Simulation summary

crystal & symmetry & system & functional & remark & result \\
\hline
GaInPSb & #46 & - & PET-OMAD-S (machine-learned potential) & - & relative energy vs. Pmm2 ordering 3.053 meV atom⁻¹ \\
NbNiCo2 & P4/mmm & - & PET-OMat-S (machine-learned potential) & without LO-TO splitting & highest-frequency Γ mode without LO–TO splitting 247 cm-1 \\
ordered Mg0.5Zn0.5Te & #115 & - & MACE-MPA-0 (machine-learned potential) & - & ΔEf -0.68 eV per atom \\
SnSb2Te4 & - & sheet & DFT-HSE06 & doubtful: the step to a band edge, which was taken from another method's bands, may not hold here & calculated bandgap 0.77 eV \\